1. Si (elemental silicon) (space group Fd-3m), substitutional Nb on the Si site at the 90° Shockley partial dislocation, Burgers vector 1/6⟨112⟩, line along ⟨110⟩, glide plane (111), core structure: glide set, with the double-period reconstruction, one defect per 15.4 Å of line: r2SCAN (remark: this method missed its lab check) binding energy to the dislocation (positive if they attract, Fermi level 0.07 eV above the valence band) 1.26 eV, binding energy to the dislocation (positive if they attract, Fermi level 0.59 eV above the valence band) 1.27 eV